First-principles data

With r2SCAN+rVV10, we obtain for O5Sb2Ti [C2/c] a compression modulus of 44 GPa. With DFT (PBEsol), we obtain for GaNaP2Rb4 [Ibam] a compression modulus of 6 GPa.